First-principles data

Q: What does GGA-PBE give for InAlSb2 (P-4m2, no. 115) (+0.8% [001] uniaxial strain)?
A: The strain-induced change in total energy is 0.326 meV per atom and the uniaxial tensile stress (negative in compression) is 0.370 GPa.

Task: estimate the GGA-PBEsol result for Nb8CN7 (C2/m, no. 12) (+0.5% [100] uniaxial strain).
Answer: electronic density of states near the Fermi level (within about 0.4 eV) 0.272 states/eV per atom, strain-induced change in total energy 0.358 meV per atom and uniaxial tensile stress (negative in compression) 2.517 GPa